Within PBE, lead(II) metasilicate (Pm3̄m) (+1.6% biaxial strain parallel to (111)) is found to have a hole mass (harmonic mean over directions) of 0.516 m_e, an energy relative to the unstrained cell of 7.726 meV/atom and a mean in-plane stress, positive in tension of 7.533 GPa.
ScInY₂O₆ (R3) was studied in PBE (remark: doubtful: it includes the strain energy of another functional's geometry), where its energy of formation equals -3.03 eV/atom.
Within PET-OMAD-S (machine-learned potential), SnGeSb₄S₈ (Cm) is found to have a volume of 24.3 Å³/atom.
Cd₂SeTe (R3m) (+1% biaxial strain parallel to (0001)) was studied in PBE+D3(BJ), where its energy relative to the unstrained cell equals 1.417 meV/atom and its mean in-plane stress, positive in tension equals 0.703 GPa.
Within PBEsol, CoPt3Cu3 (Imm2) is found to have a longest distance from Co to its first shell of neighbours of 2.664 Å.
Within vdW-DF2, O3-sodium cobalt oxide (R3̄m) (uniaxial strain ∥ [11̄00]: +1.6%) is found to have a volume of 10.3 Å³/atom.
Within PBEsol, AgZn2GaO4 (P2/m) (+1.2% uniaxial strain along [001]) is found to have a mean electron mass of 0.40 m_e.
Bi₃Te₂Se (P3m1) was studied in PET-MAD-S 1.6+D3(BJ) (machine-learned potential), where its bulk modulus equals 31 GPa.